Crystal & Space group & System & Theory & Result \\
\hline
IrPd6Au2Zn9 & Cmmm & (100) surface & DFT (r2SCAN) & surface energy per unit area 1.4 J/m2 \\
monoclinic CaMg(O2)2 & C2, monoclinic & - & hybrid DFT (HSE06) & computed smallest direct gap 5.17 eV \\
orthorhombic Ba2SrLa2Cu2Ti3O15 & Pma2, orthorhombic & - & r²SCAN+U & volume per atom 12 Å^3/atom \\
cubic AlVO4 & I-43d, cubic & - & r²SCAN, with faces that a learned potential relaxed and DFT didn't & formation energy of a 5 nm nanoparticle from MLIP-relaxed slabs (no DFT relaxation) -2.689 eV atom⁻¹ \\